- dilithium cuprate (Li<sub>2</sub>CuO<sub>2</sub>) in Immm, fluorine atom occupying an oxygen lattice site (F<sub>O</sub>), doped with 25% fluorine: DFT-PBE unit-cell parameter a 3.008 angstrom, b-axis lattice constant 3.715 angstrom, c lattice constant 9.458 angstrom, average nearest-neighbor distance at the 6-coordinate dopant site 2.078 angstrom, relative change in mean atomic volume 4.883 %
- tetragonal Y₂AsBr₃ in P4/mmm, no. 123: DFT-PBEsol unit-cell parameter a 5.673 angstrom, c lattice constant 5.521 angstrom, ρ<sub>calc</sub> 4.603 g/cc, avg. NN distance r<sub>NN</sub> 2.786 angstrom, average distance from Y to its 6 nearest neighbors 2.811 angstrom
- zinc-blende Si<sub>0.5</sub>Ge<sub>0.5</sub>, gallium atom occupying a silicon lattice site (Ga<sub>Si</sub>), site fraction 1/16: DFT-PBEsol unit-cell parameter a 5.564 angstrom, average nearest-neighbor distance at the 4-coordinate dopant site 2.434 angstrom, relative change in mean atomic volume 0.411 %
- In3Ga2As5 in Cm: DFT-PBE unit-cell parameter a 14.07 angstrom, b-axis lattice constant 4.248 angstrom, c lattice constant 10.42 angstrom, ρ<sub>calc</sub> 5.250 g/cc, avg. NN distance r<sub>NN</sub> 2.565 angstrom, conventional unit cell angle β 119.3 °
- GaP in I-4m2, Sn substituting for Ga, under +2.4% of biaxial strain in the (001) plane, 25% Sn: DFT-PBE unit-cell parameter a 3.985 angstrom, c lattice constant 5.685 angstrom, average nearest-neighbor distance at the 4-coordinate dopant site 2.627 angstrom, relative change in mean atomic volume 5.424 %
- Zn2Al5 in C2/m, Ga substituting for Zn, under +1.5% of biaxial strain in the (001) plane ({311} on the underlying cubic axes), 1 in 10: DFT-PBE unit-cell parameter a 9.589 angstrom, b-axis lattice constant 2.925 angstrom, c lattice constant 8.319 angstrom, average nearest-neighbor distance at the 12-coordinate dopant site 2.882 angstrom, relative change in mean atomic volume 0.174 %
- V in Im-3m: DFT-PBE unit-cell parameter a 2.996 angstrom; vs expt.: a = 3.04 Å (bcc)
- ordered In<sub>0.8</sub>Ga<sub>0.2</sub>As in R3m, tellurium atom occupying an arsenic lattice site (Te<sub>As</sub>) (site 3 of 5), site fraction 1/20: DFT-PBEsol unit-cell parameter a 4.282 angstrom, c lattice constant 52.26 angstrom, average nearest-neighbor distance at the 4-coordinate dopant site 2.810 angstrom, relative change in mean atomic volume 1.875 %
- N<sub>3</sub>NbTa<sub>2</sub> in P-6: DFT-PBEsol unit-cell parameter a 5.188 angstrom, c lattice constant 2.896 angstrom
- As<sub>2</sub>O<sub>9</sub>Si<sub>3</sub> in P6<sub>3</sub>/m: PBE+D3(BJ) unit-cell parameter a 6.832 angstrom, c lattice constant 9.346 angstrom, ρ<sub>calc</sub> 3.324 g/cc, avg. NN distance r<sub>NN</sub> 1.660 angstrom, average interlayer spacing 4.673 angstrom
- scheelite calcium wolframate, molybdenum atom occupying a tungsten lattice site (Mo<sub>W</sub>), site fraction 1/4: DFT-PBE unit-cell parameter a 5.308 angstrom, c lattice constant 11.54 angstrom, average nearest-neighbor distance at the 4-coordinate dopant site 1.789 angstrom, relative change in mean atomic volume -0.123 %
- AlAsGeSe in P4/mmm: DFT-PBE unit-cell parameter a 3.863 angstrom, c lattice constant 5.438 angstrom, ρ<sub>calc</sub> 5.188 g/cc, avg. NN distance r<sub>NN</sub> 2.719 angstrom, shortest nearest-neighbor distance 2.719 angstrom